Computed values

interstitial O near the Si(001)/HfSiO4 interface, 0.5 Å into the Si from interface 2, the lower (001) face of Si against HfSiO4, bonded to 2 Si at charge 0 by TASK (remark: one site in one model; shallow levels aren't counted) => single stable charge state over the full range of EF in the Si gap 0.00 e
SiO2 on (001)-oriented Si (structure model 2), Si dangling bond (backed by three Si, a model of the Pb1 centre) with added F near the interface, 1.1 Å into the Si from interface 2 by hybrid DFT (HSE06) (remark: one site in one model; shallow levels aren't counted; a lower structure may be missing) => single stable charge state over the full range of EF in the Si gap 0.00 e